| Crystal | Space group | System | Method | Electron deformation potential [eV] |
|---|---|---|---|---|
| MgZn2Se3 | Imm2 | - | strained cells' levels (r²SCAN, without spin-orbit coupling) | 5.2 |
| Cu2CdCl4 | P-42m | - | strained cells' levels (r²SCAN, without spin-orbit coupling) | 1.9 |
| zincblende magnesium telluride | - | - | strained cells' levels (r²SCAN, without spin-orbit coupling) | 3.1 |
| Mg2Ge2As3P | C2 | - | strained cells' levels (r²SCAN, without spin-orbit coupling) | 4.5 |
| CdBeS2 | I-42d | - | strained cells' levels (r²SCAN, without spin-orbit coupling) | 4.5 |
| chalcopyrite zinc tin phosphide | - | temperature: 900, bands: hse06, carriers: electrons, doping: 19 | strained cells' levels (r²SCAN, without spin-orbit coupling) | 6.4 |
| MgZnTeSe | P3m1 | temperature: 900, bands: hse06, carriers: electrons, doping: 19 | strained cells' levels (r²SCAN, without spin-orbit coupling) | 5.2 |
| chalcopyrite MgSnAs2 | I-42d | - | strained cells' levels (r²SCAN, without spin-orbit coupling) | 4.3 |
| Ag2GeS3 | Cmc21 | - | strained cells' levels (r²SCAN, without spin-orbit coupling) | 5.4 |
| MgHgZn2Se4 | I-42m | - | strained cells' levels (r²SCAN, without spin-orbit coupling) | 4.8 |
| barium orthovanadate | R-3m | - | strained cells' levels (r²SCAN, without spin-orbit coupling) | 0.7 |
| tetraindium triselenide | Pnnm | - | strained cells' levels (r²SCAN, without spin-orbit coupling) | 2.5 |
| InAsSe | Pnma | - | strained cells' levels (r²SCAN, without spin-orbit coupling) | 3.2 |
| MgHfN2 | I41/amd | - | strained cells' levels (r²SCAN, without spin-orbit coupling) | 4.0 |
| ordered ZnSe0.75S0.25 | R3m | - | strained cells' levels (r²SCAN, without spin-orbit coupling) | 6.4 |
| Ca5Bi6O8Cl12 | Immm | - | strained cells' levels (r²SCAN, without spin-orbit coupling) | 4.8 |
| spinel zinc gallate | Fd-3m | - | strained cells' levels (r²SCAN, without spin-orbit coupling) | 7.8 |
| AgZn2InTe4 | I-42m | - | strained cells' levels (r²SCAN, without spin-orbit coupling) | 6.2 |
| CdBeSe2 | I-42d | temperature: 600, bands: hse06, carriers: electrons, doping: 19 | strained cells' levels (r²SCAN, without spin-orbit coupling) | 5.0 |
| Rb2MgTe2 | Ibam | - | strained cells' levels (r²SCAN, without spin-orbit coupling) | 2.2 |
| SrW2O6 | C2/m | - | strained cells' levels (r²SCAN, without spin-orbit coupling) | 1.8 |
| PbSc2Te4 | C2/m | - | strained cells' levels (r²SCAN, without spin-orbit coupling) | 2.0 |
| CaBi4O9 | P2/c | - | strained cells' levels (r²SCAN, without spin-orbit coupling) | 2.4 |
| PbZrO4 | I41/a | - | strained cells' levels (r²SCAN, without spin-orbit coupling) | 4.0 |
| γ-indium(III) selenide | - | - | strained cells' levels (r²SCAN, without spin-orbit coupling) | 2.0 |
| ordered Ge0.5Si0.5O2 | P3121 | temperature: 600, bands: hse06, carriers: electrons, doping: 19 | strained cells' levels (r²SCAN, without spin-orbit coupling) | 1.7 |
| GaAlSb2 | P-4m2 | - | strained cells' levels (r²SCAN, without spin-orbit coupling) | 4.1 |
| Ag2MgSiSe3S | Cm | - | strained cells' levels (r²SCAN, without spin-orbit coupling) | 4.6 |
| Cu2ZnSiTe3S | Cm | - | strained cells' levels (r²SCAN, without spin-orbit coupling) | 4.7 |
| CsBi5S8 | C2/m | - | strained cells' levels (r²SCAN, without spin-orbit coupling) | 3.7 |
| Ga2GeS | I-42d | - | strained cells' levels (r²SCAN, without spin-orbit coupling) | 7.5 |
| AgInTeSe | I212121 | temperature: 600, bands: hse06, carriers: electrons, doping: 19 | strained cells' levels (r²SCAN, without spin-orbit coupling) | 4.5 |